Calculated properties

When LaFeAl2O6 (space group #146) is calculated with TASK (remark: not the ground state), the largest spin moment on one atom is 4.189 μB.
We ran HSE12s on a (100) slab of CaMn2NP (about 7 Å thick (on the ordered crystal's own axes)) and found that its largest spin moment on one atom is 3.218 μB.
When a (010) slab of Ti3V2C5 (about 8 Å thick, with Cr for the outermost Ti) is calculated with MVS (remark: doubtful), the largest spin moment on one atom is 1.648 μB.
When RbVSe2 (space group #70) is calculated with HSEsol (remark: doubtful: the run may have ended in a false, metastable or unconverged electronic or spin state), the largest spin moment on one atom is 1.849 μB.
When CsRbIrClBr5 (space group #44) is calculated with SCAN+rVV10, the largest spin moment on one atom is 0.689 μB.
When the (001) surface of TiVO4 (space group C2/m) (6.2 Å film) is calculated with r²SCAN, the largest spin moment on one atom is 0.728 μB.
When a (11-20) slab of LiErS2 (space group #166) (3.9 Å film) is calculated with HSE06, the largest spin moment on one atom is 2.970 μB.
We ran r²SCAN on calcite-type TiBO3 (space group R-3c) and found that its largest spin moment on one atom is 0.815 μB.
When a neutral missing Sn atom (v_Sn) in Cd3SnTe4 (space group #121) (32-atom cell) is calculated with vdW-DF2, the largest spin moment on one atom is 0.000 μB.
We ran r²SCAN on a (010) slab of FeBi2F8 (space group #12) (3.7 Å film) and found that its largest spin moment on one atom is 3.487 μB.
When TlMo2O2Cl7 (space group Pmmn) is calculated with rev-vdW-DF2, the largest spin moment on one atom is 0.791 μB.
We ran r²SCAN on NaLi2CrO4 (space group #121) and found that its largest spin moment on one atom is 0.839 μB.
When KNaGdTaO5 (space group #129) is calculated with HISS, the largest spin moment on one atom is 6.953 μB.
When KV5S8 (space group #12) is calculated with HSE06, the largest spin moment on one atom is 1.883 μB.
We ran r²SCAN on a neutral O interstitial (O_i) in γ-VH2 (space group #225) (24-atom cell) (remark: doubtful: the result may have an error that comes from the set-up or the analysis) and found that its largest spin moment on one atom is 1.214 μB.
When MnTiF6 (space group #225) is calculated with PBEsol, the largest spin moment on one atom is 4.304 μB.
We ran r2SCAN+D3(BJ)-ATM on CuHgF5 (space group #12) and found that its largest spin moment on one atom is 1.128 μB.
When a (100) slab of TmVO4 (space group #141) (3.5 Å film) is calculated with PBEsol+SOC, the largest spin moment on one atom is 1.624 μB and the largest orbital moment on one atom, in size is 2.753 μB.
We ran HSE06 on a Se atom occupying an Al lattice site (Se_Al) in calcium titanate-type MgAl2O4 (1 in 12) (remark: doubtful: differences from other cells or methods may come from unequal k-meshes, smearings or other settings) and found that its largest spin moment on one atom is 0.217 μB.
We ran r2SCAN+rVV10 on CrCdO6I (space group #149) (remark: not the ground state) and found that its largest spin moment on one atom is 2.500 μB.
When a (010) slab of TlNi3O6 (space group #12) (8.4 Å film) is calculated with r2SCAN+rVV10, the largest spin moment on one atom is 0.808 μB.
When a (100) slab of zircon-type YbVO4 (7.0 Å film) is calculated with r²SCAN, the largest spin moment on one atom is 0.932 μB.
When CaMnF6 (space group #149) is calculated with r2SCAN+rVV10, the largest spin moment on one atom is 2.565 μB.
When a (010) slab of M'-type GdTaO4 (16.4 Å film) is calculated with HSE06, the largest spin moment on one atom is 6.934 μB.